According to OFR2, La2AuAl7 [P4mm] has an electronic DOS in a window of about ±0.4 eV centered on the Fermi energy of 0.382 states/eV per atom. According to HSE06, the In_Zn defect in cubic ordered Zr0.5Ti0.5Zn2 [F-43m, cubic] (1 in 16) has an electronic DOS in a window of about ±0.4 eV centered on the Fermi energy of 0.312 states/eV per atom, a near-EF spin polarization of -2.99 %, a net magnetic moment of the simulation cell (spin only) of 10.72 μB and a maximum local spin moment of 1.614 μB. At the HSEsol level, monoclinic Hf5N5Ti [C2/m, monoclinic] shows an electronic DOS in a window of about ±0.4 eV centered on the Fermi energy of 0.318 states/eV per atom. According to TM, the neutral Al_Ni defect in tetragonal Al5Ni [I4/mcm, tetragonal] (48-atom cell) has an electronic DOS in a window of about ±0.4 eV centered on the Fermi energy of 0.299 states/eV per atom.